Calculated properties

According to r2SCAN+rVV10, perovskite SrTiO3 with 1 La for Sr and 1 Al for Ti in 4 formula units (lowest arrangement found, stress-free, space group P2, pseudocubic axes a ≤ b ≤ c) (remark: not checked against measurements) has a lattice constant a of 3.852 Å, a lattice constant b of 3.853 Å, a lattice constant c of 3.891 Å, a volume per formula unit of 57.75 Å³, a mean bond angle at the anions that join octahedra of 172.5 degrees and a largest deviation of a cell angle from 90° of 0.1 degrees.
According to LAK on r2SCAN geometries, an O atom (bonded to 4 Zn at 1.89 to 2.10 Å) in amorphous In-Ga-Zn oxide (In:Ga:Zn = 1:1:2) (defect-free, quenched sample 6) (remark: such values missed their lab check; a learned potential made the glass) has a quadrupole coupling C_Q of ¹⁷O of -2.05 MHz.
At the hybrid DFT (HSE06) level, a Se_{O} center in low quartz (SiO2) (Δμ_i = 0 for all elements, relative to the elemental phases) (remark: not checked against measurements) shows a formation energy with Fermi level in mid gap of 5.04 eV, a most stable charge with Fermi level in mid gap of 0.00 e, a formation energy with Fermi level at valence band top (charge +2) of 2.77 eV, a formation energy with Fermi level at valence band top (charge +1) of 2.92 eV, a formation energy with Fermi level at valence band top (charge 0) of 5.04 eV and a formation energy with Fermi level at valence band top (charge -2) of 20.36 eV.
At the rev-vdW-DF2//r2SCAN+rVV10 level, the reaction AlI2* + F* → Al vacancy + AlFI2(g) at a top Al atom (originally bonded to 2 O and 2 F) on amorphous Al2O3 with 7.2 F per nm² (1.11 nm² cell) (remark: not checked against measurements; a state may be metastable; one patch of a glass that a learned potential made; the surface is metastable, as it has a lower form) shows a desorption energy of the etch product of 2.60 eV.
According to r2SCAN+rVV10, the band of the bend of NH bonded to two Si (mixed with the antisymmetric Si-N stretch of NH bonded to two Si; 9 modes per cell) on β-Si3N4(0001) with 6.0 F and 6.0 NH per nm² (1.5 nm² cell) (remark: such values missed their lab check in r2SCAN+rVV10) has a harmonic wavenumber of the band's lowest mode of 1173 cm-1, a harmonic wavenumber of the band's highest mode of 1199 cm-1, a harmonic wavenumber (as seen by a field normal to the surface) of 1199 cm-1 and a harmonic wavenumber (as seen by a field parallel to the surface) of 1180 cm-1.
According to DFT-PBEsol, polar orthorhombic (Pca21) ZrO2 with Al on 12.5% of the cation sites and Ta on 12.5% of the cation sites (zero pressure, one Zr24Al4Ta4O64 SQS) has a mean static permittivity (at fixed strain) of 27.3, a static permittivity along the long axis a (at fixed strain) of 20.8, a static permittivity along b (at fixed strain) of 30.0 and a static permittivity along the polar axis c (at fixed strain) of 31.0.
According to r2SCAN+rVV10, the reaction Si-O + HCl → Si-Cl + H-O of one molecule with one Si-O bond in low-k organosilicate glass (SiCOH) with a 1:1 CH3:Si ratio (Si22C22O33H66 supercell) (attack on Si bonded to 3 O and 1 C, cleaving one typical 1.63 Å bond to O that bridges 2 Si at 133°) (remark: barely checked against measurements; the glass is a bond-switching model; probably about 0.2 eV too low, to judge by coupled cluster on molecules) has a transition-state energy (relative to the free gas and the empty glass) of 1.21 eV and an activation barrier (from the molecule's lowest state beside the bond) of 1.26 eV.
At the rev-vdW-DF2 level, atomic B adsorbed on Al-terminated Al3Ti(110) (remark: the surface itself rearranges) shows a shortest bond from adsorbate B to surface Al of 2.05 Å and a shortest bond from adsorbate B to surface Ti of 2.09 Å.